Calculations on VYO4 (space group P4/nbm) with PET-OMAD-S (machine-learned potential) yield a compression modulus of 148 GPa. When VYO4 (I41/amd) is measured, the bulk modulus is 138 GPa.
With PET-MAD-S 1.6 (machine-learned potential), we obtain for Al5P2SbAs2 (space group C2) a compression modulus of 67 GPa.
With rev-vdW-DF2, we obtain for BiIn4Sb2Se (space group I-42m) a N(E) within ~0.2 eV of EF of 0.263 states/eV per atom.
With PBEsol, we obtain for Al2GaInP4 (space group Pmm2) a computed minimum direct energy gap of 1.518 eV.
Calculations on AgBC4P3N (space group R3m) with PBEsol (remark: doubtful: the cell and its end members may not have kept one structure) yield a ΔH_mix relative to AgBC4N4 (P-43m) and AgBC4P4 (P-43m) of -24.34 meV per atom.
With optB88-vdW, we obtain for InScY2N4 (space group Cmmm) (uniaxially strained by -1% along [010]) a computed minimum direct energy gap of 0.816 eV.
With PET-OMAD-S (machine-learned potential), we obtain for Ga2In3AsSb4 (space group R3m) (remark: without LO-TO splitting) a top zone-centre optical mode of 236 cm⁻¹.
Calculations on rhombohedral BiBaO3 ((11-20)-plane biaxial strain: +2.25%, cell clamped out of plane) with r2SCAN yield a mean nearest-neighbour distance of 2.293 angstrom.